DFT results

formula, space group, theory, G [GPa], elastic modulus (E) [GPa]
zirconium oxide Zr₃O₂, #167, r2SCAN meta-GGA, 109, 274
intermetallic Ca₄GaSn₃, #25, r2SCAN meta-GGA, 29, 71
intermetallic La₂Pd₆Zn, #164, r2SCAN meta-GGA, 33, 91
lithium lanthanum selenide LiLa₃Se₄, #65, r²SCAN+rVV10, 31, 78
scandium titanium nitride Sc₂TiN₃, #164, r2SCAN meta-GGA, 186, 444
C1 N2 Zr6, #136, r2SCAN meta-GGA, 99, 251
lithium vanadium sulfide Li₃VS₄, #121, r2SCAN meta-GGA, 12, 32
MgGa2S4, C2/c, r2SCAN meta-GGA, 29, 71
PbHf(BO3)2, R-3, r2SCAN meta-GGA, 50, 130
barium lanthanum oxide BaLa₂O₂, #139, DFT (PBEsol), 14, 34
Hf3Al3N, Fd-3m, r2SCAN meta-GGA, 100, 247
N1 O3 P1 Sr2, #62, r²SCAN+rVV10, 44, 115
scandium copper silicide Sc₂Cu₃Si, #194, r2SCAN meta-GGA, 76, 189
Cr1 Na1 P2 S6, #14, r2SCAN meta-GGA, 9, 24
intermetallic Ca₃Au₂Bi₂, #65, r2SCAN meta-GGA, 18, 49
scandium tin oxide ScSnO, #129, DFT (PBEsol), 34, 89
Hg3SeS2, Cc, r2SCAN meta-GGA, 14, 39
In3SbTe3, Cm, r²SCAN+rVV10, 15, 38
intermetallic Ta₂W, #139, r²SCAN+rVV10, 65, 179
intermetallic Pd₄Cu, #87, r2SCAN meta-GGA, 54, 146
N2 Ra3 Sb2 Sr3, #194, r²SCAN+rVV10, 32, 77
MgNiSiO₄ olivine, -, r²SCAN+U, 85, 214
B4 Nb1 Ni11 O20, #15, r²SCAN+U, 78, 206
intermetallic CaIn, #221, r²SCAN+rVV10, 23, 58
indium aluminum arsenide In₂AlAs₃, #44, r²SCAN+rVV10, 33, 85
lanthanum arsenide LaAs₂, #14, r²SCAN+rVV10, 42, 104
copper gallium tin sulfide CuGaSnS₄, #82, r2SCAN meta-GGA, 26, 65
lutetium uranium oxide Lu₂UO₆, #71, r2SCAN meta-GGA, 79, 210
titanium tungsten nitride Ti₃WN₄, #221, r2SCAN meta-GGA, 172, 438
copper titanium telluride Cu₄TiTe₄, #121, r²SCAN+rVV10, 29, 75
Ca2RuIrO6, P21/c, r2SCAN meta-GGA, 79, 209
intermetallic Ti₂WPd, #123, r2SCAN meta-GGA, 63, 168